Calculations on an ordered monolayer of the carboxylic acid C7H6O2 (R-COOH → RCOO* + H*, R = phenyl, H* on a surface anion) on bare α-Al<sub>2</sub>O<sub>3</sub>(0001) slab (3.41 × 10¹⁴ molecules/cm², 2 per cell) with rev-vdW-DF2 (remark: this kind of calculation missed its lab check) yield a film thickness from the topmost atom of the uncoated substrate to the topmost atom of the monolayer, ignoring hydrogen of 6.5 Å. Calculations on an ordered monolayer of the thiol C2H6S (R-SH → RS* + ½ H2, R = ethyl) on bare W(110) substrate (4.72 × 10¹⁴ molecules/cm², 1 per cell) with rev-vdW-DF2 (remark: this kind of calculation missed its lab check) yield a film thickness from the topmost atom of the uncoated substrate to the topmost atom of the monolayer, ignoring hydrogen of 3.8 Å. With rev-vdW-DF2, we obtain for an ordered monolayer of the carboxylic acid C3H6O2 (R-COOH → RCOO* + ½ H2, R = ethyl) on bare Cu(100) substrate (3.94 × 10¹⁴ molecules/cm², 1 per cell) (remark: this kind of calculation missed its lab check) a film thickness from the topmost atom of the uncoated substrate to the topmost atom of the monolayer, ignoring hydrogen of 3.7 Å. Calculations on an ordered monolayer of the thiol C12H10S (R-SH → RS* + ½ H2, R = biphenyl-4-yl) on bare Mo(110) substrate (4.09 × 10¹⁴ molecules/cm², 2 per cell) with rev-vdW-DF2 (remark: this kind of calculation missed its lab check) yield a film thickness from the topmost atom of the uncoated substrate to the topmost atom of the monolayer, ignoring hydrogen of 9.9 Å. Calculations on an ordered monolayer of the phosphonic acid C12H11O3P (R-PO(OH)2 → RPO3H* + ½ H2, R = biphenyl-4-yl) on bare Ru(0001) substrate (3.17 × 10¹⁴ molecules/cm², 1 per cell) with rev-vdW-DF2 (remark: this kind of calculation missed its lab check) yield a film thickness from the topmost atom of the uncoated substrate to the topmost atom of the monolayer, ignoring hydrogen of 9.7 Å. With rev-vdW-DF2, we obtain for an ordered monolayer of the thiol C2H6S (R-SH → RS* + ½ H2, R = ethyl) on bare Co(0001) substrate (5.44 × 10¹⁴ molecules/cm², 2 per cell) (remark: this kind of calculation missed its lab check) a film thickness from the topmost atom of the uncoated substrate to the topmost atom of the monolayer, ignoring hydrogen of 4.3 Å. Calculations on an ordered monolayer of the alcohol C4H10O (R-OH → RO* + H*, R = butyl, H* on a surface anion) on pristine anatase TiO<sub>2</sub>(101) (3.45 × 10¹⁴ molecules/cm², 2 per cell) with rev-vdW-DF2 (remark: this kind of calculation missed its lab check; protons moved, so the layer isn't quite the equation's product) yield a film thickness from the topmost atom of the uncoated substrate to the topmost atom of the monolayer, ignoring hydrogen of 4.0 Å. Calculations on an ordered monolayer of the alkyne C8H6 (Si-H* + R-C≡CH → Si-CH=CHR*, R = phenyl) on Si(111), with one H on each top Si atom (5.21 molecules per nm², 2 per cell) with rev-vdW-DF2 (remark: this kind of calculation missed its lab check) yield a film thickness from the topmost atom of the uncoated substrate to the topmost atom of the monolayer, ignoring hydrogen of 6.9 Å. With rev-vdW-DF2, we obtain for an ordered monolayer of the thiol C10H5F17S (R-SH → RS* + H*, R = 1H,1H,2H,2H-perfluorodecyl, H* on a surface anion) on bare Cu<sub>2</sub>O(111) surface (1.61 × 10¹⁴ molecules/cm², 1 per cell) (remark: this kind of calculation missed its lab check; a non-stoichiometric surface may be more stable; includes a rearrangement of the surface) a film thickness from the topmost atom of the uncoated substrate to the topmost atom of the monolayer, ignoring hydrogen of 7.3 Å. With rev-vdW-DF2, we obtain for an ordered monolayer of the carboxylic acid C13H23F3O2 (R-COOH → RCOO* + H*, R = 12,12,12-trifluorododecyl, H* on a surface anion) on HfO<sub>2</sub>(-111) (monoclinic, clean surface) (2.29 × 10¹⁴ molecules/cm², 1 per cell) (remark: this kind of calculation missed its lab check) a film thickness from the topmost atom of the uncoated substrate to the topmost atom of the monolayer, ignoring hydrogen of 8.8 Å. With rev-vdW-DF2, we obtain for an ordered monolayer of the thiol C4H10S (R-SH → RS* + ½ H2, R = butyl) on bare Ag(111) substrate (3.97 × 10¹⁴ molecules/cm², 2 per cell) (remark: this kind of calculation missed its lab check; without the metal adatoms that real thiolates bind) a film thickness from the topmost atom of the uncoated substrate to the topmost atom of the monolayer, ignoring hydrogen of 5.8 Å. With rev-vdW-DF2, we obtain for an ordered monolayer of the aminosilane C15H35NSi (O-H* + R-SiMe2(NMe2) → O-SiMe2R* + HNMe2, R = undecyl) on hydroxylated (0001) surface of α-quartz SiO<sub>2</sub> (geminal silanols, 9.7 OH/nm²) (1.95 × 10¹⁴ molecules/cm², 2 per cell) (remark: this kind of calculation missed its lab check) a film thickness from the topmost atom of the uncoated substrate to the topmost atom of the monolayer, ignoring hydrogen of 8.1 Å. Calculations on an ordered monolayer of the carboxylic acid C7H6O2 (R-COOH → RCOO* + ½ H2, R = phenyl) on bare TiN(100) surface (4.48 × 10¹⁴ molecules/cm², 2 per cell) with rev-vdW-DF2 (remark: this kind of calculation missed its lab check) yield a film thickness from the topmost atom of the uncoated substrate to the topmost atom of the monolayer, ignoring hydrogen of 6.9 Å. Calculations on an ordered monolayer of the silanetriol C11H26O4Si (O-H* + R-Si(OH)3 → O-Si(OH)2R* + H2O, R = 11-hydroxyundecyl) on β-phase Si<sub>3</sub>N<sub>4</sub>(0001) (areal densities: OH 6.0 nm⁻², NH 6.0 nm⁻²) (4 × 10¹⁴ molecules/cm², 2 per cell) with rev-vdW-DF2 (remark: this kind of calculation missed its lab check; the silanes aren't cross-linked) yield a film thickness from the topmost atom of the uncoated substrate to the topmost atom of the monolayer, ignoring hydrogen of 16.8 Å.